DFT results

Task: estimate the HSE06 on r²SCAN geometries result for the 4H polytype of SiC (P6₃mc) with beryllium substituted for 2.78% of its carbon atoms (1.3×10²¹ dopants per cm³) (periodically repeated neutral dopants, k site coordinated by 4 Si, r2SCAN lattice constants of the pristine host, site symmetry 3m, no SOC) (remark: not checked against measurements; another form is close in energy, and other methods may prefer it; the valence band edge is ill-defined).
Answer: computed average minority-spin Be p-level energy in the gap above the valence-band edge 1.39 eV, computed minimum energy of the minority-spin Be p impurity band in the band gap, measured from the valence-band edge 1.35 eV, computed top of the minority-spin-channel Be p defect band in the gap, referenced to the VBM 1.41 eV, filling of the minority-spin Be p level in the gap 25 % and share on Be of the minority-spin Be p level in the gap 28 %